a wurtzite Al0.67Sc0.33N(0001) thin-film capacitor with its top and bottom Pt(111) electrodes shorted together (8 cation planes thick, ordered alloy with zigzag chains of the rarer cation, fcc Pt strained to fit the film, abrupt single-domain model, polarized from bottom to top, with one N vacancy in the layer of cation plane 5 from the bottom, one per 55 Å², neutral cell) was studied in PBEsol on r2SCAN+rVV10 geometries (remark: not checked against measurements), where its uncorrected vacancy formation energy referenced to N2 at 0 K equals 3.58 eV.

Within PBEsol on r2SCAN+rVV10 geometries, (0001)-oriented wurtzite Al0.67Sc0.33N between short-circuited silicon-terminated NiSi2(111) electrodes (8 cation planes thick, ordered alloy with zigzag chains of the rarer cation, fluorite-type NiSi2 strained to fit the film, abrupt single-domain model, polarized from bottom to top, with one N vacancy in the outermost layer at the top interface, one per 83 Å², neutral cell) (remark: not checked against measurements; includes a slide or shear of the stack) is found to have an uncorrected vacancy formation energy referenced to N2 at 0 K of 3.29 eV.

a shorted metal-ferroelectric-metal structure of Pca2_1 HfO2(111) with Ru(0001) as top and bottom electrodes (6 cation planes thick, hcp Ru strained to fit the film, abrupt single-domain model, polarization counted from cubic fluorite, polarized from bottom to top, with one O vacancy just under cation plane 2 from the bottom (by its place in the cubic fluorite), on a site that is fourfold in the bulk, one per 45 Å², neutral cell) was studied in LDA on r2SCAN+rVV10 geometries (remark: not checked against measurements; includes a local reversal of the film's polarization), where its uncorrected vacancy formation energy referenced to O2 at 0 K equals 6.60 eV.

Within PBEsol on r2SCAN+rVV10 geometries, a shorted Hf0.5Zr0.5O2-based FeCAP (Pca21 phase, (111) orientation) with Ir(111) electrodes (6 cation planes thick, ordered alloy, fcc Ir strained to fit the film, abrupt single-domain model, polarization counted from cubic fluorite, polarized from bottom to top, with one O vacancy in the outermost layer at the top interface, one per 45 Å², neutral cell) (remark: not checked against measurements) is found to have an uncorrected vacancy formation energy referenced to O2 at 0 K of 3.13 eV.

Within r2SCAN+rVV10, (0001)-oriented wurtzite AlN between short-circuited oxygen-terminated RuO2(101) electrodes (8 cation planes thick, rutile RuO2 strained to fit the film, single domain, polarized from bottom to top, with one N vacancy in the outermost layer at the bottom interface, one per 50 Å², neutral cell) (remark: not checked against measurements; an electrode reconstructed; the defect may be spread over several sites) is found to have an uncorrected vacancy formation energy referenced to N2 at 0 K of -1.50 eV, an excess Bader electron count due to the defect, summed over the bottom electrode's own atoms of -0.03 and a Bader electron transfer ΔN (defect → top-electrode atoms) of 0.02.

a wurtzite Al0.67Sc0.33N(0001) thin-film capacitor with its top and bottom Al(111) electrodes shorted together (8 cation planes thick, ordered alloy with zigzag chains of the rarer cation, fcc Al strained to fit the film, abrupt single-domain model, polarized from bottom to top, with one N vacancy in the layer of cation plane 5 from the bottom, one per 55 Å², neutral cell) was studied in RPBE on r2SCAN+rVV10 geometries (remark: not checked against measurements; an electrode reconstructed), where its uncorrected vacancy formation energy referenced to N2 at 0 K equals 3.96 eV.

Within r2SCAN+rVV10, a shorted capacitor of wurtzite Al0.67Sc0.33N (0001) between Ti-ended TiN(111) electrodes (8 cation planes thick, ordered alloy with zigzag chains of the rarer cation, rock-salt TiN strained to fit the film, abrupt single-domain model, polarized from bottom to top, with one N vacancy in the outermost layer at the top interface, one per 55 Å², neutral cell) (remark: not checked against measurements; the electrode is strained by up to 5.6%) is found to have an uncorrected vacancy formation energy referenced to N2 at 0 K of 3.37 eV, an excess Bader electron count due to the defect, summed over the bottom electrode's own atoms of 0.09 and a Bader electron transfer ΔN (defect → top-electrode atoms) of -0.22.

Within r2SCAN+rVV10, a shorted capacitor of polar (Pca21) Hf0.5Zr0.5O2 (111) between Pt(111) electrodes (6 cation planes thick, ordered alloy, fcc Pt strained to fit the film, abrupt single-domain model, polarization counted from cubic fluorite, polarized from bottom to top, with one O vacancy just above cation plane 4 from the bottom (by its place in the cubic fluorite), on a site that is fourfold in the bulk, one per 45 Å², neutral cell) (remark: not checked against measurements; an electrode reconstructed; includes a change in the film far from the defect) is found to have an uncorrected vacancy formation energy referenced to O2 at 0 K of 6.13 eV.